Q: What does optB88-vdW give for a (0001)-oriented surface of rhombohedral Pd₃Se₂ (space group R32) (10.4 Å film)?
A: The calculated E_gap is 0.0 eV.

Q: What does DFT-r2SCAN give for tetragonal Au₂AgAl (space group P4/mmm)?
A: The calculated E_gap is 0.0 eV.

Q: What does DFT-PBEsol give for tetragonal IrZn₈ (space group I4/mmm)?
A: The calculated E_gap is 0.0 eV.

Q: What does DFT (LDA) give for monoclinic ordered Si₀.₈₇₅Ge₀.₁₂₅ (space group Cm)?
A: The calculated E_gap is 0.3 eV.

Task: estimate the DFT-HSE06 result for the (110) surface of BaSrIn (space group F-43m) (8.6 Å film).
Answer: calculated E_gap 0.0 eV

Task: estimate the HSE12s result for the (110) surface of Ni8P (space group I4/mmm) (10.3 Å film).
Answer: calculated E_gap 0.0 eV

Task: estimate the CAM-B3LYP result for orthorhombic ordered Cd₀.₅Hg₀.₅S (space group Cmmm).
Answer: calculated E_gap 3.8 eV

Task: estimate the DFT-HSE06 result for a (010) film of AgCo2NiF8 (about 10 Å thick (on the ordered crystal's own axes)) (remark: not the ground state).
Answer: calculated E_gap 0.0 eV

Q: What does HISS give for a (100)-oriented surface of orthorhombic CaAg₂SiSe₄ (space group I222) (3.5 Å film)?
A: The calculated E_gap is 3.3 eV.

Task: estimate the HISS+SOC result for a (112̄0)-oriented surface of hexagonal ordered Sc₂CS₀.₅Se₀.₅ (space group P6̄m2) (5.2 Å film).
Answer: calculated E_gap 1.4 eV

Task: estimate the DFT-HSE06 result for tetragonal TiSiO₄ (space group I4₁md).
Answer: calculated E_gap 3.3 eV

Task: estimate the DFT-HSE06 result for a (0001) surface slab of AcAt₃ (about 12 Å thick).
Answer: calculated E_gap 3.2 eV

Q: What does DFT-HSE06 give for monoclinic In₃TiSn₂O₆ (space group C2/m)?
A: The calculated E_gap is 0.0 eV.

Q: What does DFT-HSE06 give for tetragonal FrNa₂SbS₄ (space group I4̄2m)?
A: The calculated E_gap is 3.4 eV.

Q: What does HISS+SOC give for the (010) surface of Y2IrNi (space group P21/m) (6.1 Å film)?
A: The calculated E_gap is 0.0 eV.

Q: What does DFT-PBEsol give for a (101̄0)-oriented surface of hexagonal CoPt₂ (space group P6̄2m) (6.3 Å film)?
A: The calculated E_gap is 0.0 eV.

Task: estimate the r2SCAN+rVV10+SOC result for Pb2SnSTe2 (space group P3m1).
Answer: calculated E_gap 0.2 eV

Q: What does DFT-HSE06 give for a (112̄0) surface slab of WTi₂VC₄ (about 8 Å thick)?
A: The calculated E_gap is 0.0 eV.

Q: What does DFT (LDA) give for a (010)-oriented surface of monoclinic Al₃B₂P₄As (space group Cm) (3.6 Å film)?
A: The calculated E_gap is 1.6 eV.

Task: estimate the DFT-r2SCAN result for cubic Mn₂FeSn (space group F4̄3m).
Answer: calculated E_gap 0.0 eV

Task: estimate the N12-SX result for ZrBrCl (space group R3m).
Answer: calculated E_gap 1.3 eV

Q: What does PBEsol+DMFT give for a (100) surface slab of Sc₄TiAs₅ (about 8 Å thick ({310} on the underlying cubic axes))?
A: The calculated E_gap is 0.0 eV.

Q: What does HSE03 give for a (110)-oriented surface of tetragonal InAl₅ (space group P4/mmm) (4.2 Å film)?
A: The calculated E_gap is 0.0 eV.

Task: estimate the HISS+SOC result for Zr2Pd2AlSb (space group I-42d).
Answer: calculated E_gap 0.8 eV